[DFT (r2SCAN)] rock-salt ThN: density = 11.83 g/cm³, energy above competing phases = -95 meV/atom, cohesive energy = 7.08 eV/atom, states at Fermi level = 0.51 per eV per atom [experiment: density 11.9 g/cm³, cohesive energy 1426 kJ/mol (heats of formation)]
[an optimally tuned hybrid (PBE-based)] In2MgGeO6 (R3, no. 146): tuned share of exact exchange at short range = 25.1 %, spread of the Wannier function that it's tuned on = 1.22 Å²
[DFT (r2SCAN)] MgB2O4 (Pbcn, no. 60): mean surface energy of the equilibrium shape = 0.62 J/m², flatness of the equilibrium shape = 1.512, elongation of the equilibrium shape = 1.28, sphericity of the equilibrium shape = 0.76, formation energy of a 5 nm particle = -2.632 eV per atom
[DFT (r2SCAN)] Ti5SrO11 (P2_1/c, no. 14): density = 4.22 g/cm³, energy above competing phases = 8 meV/atom, cohesive energy = 6.68 eV/atom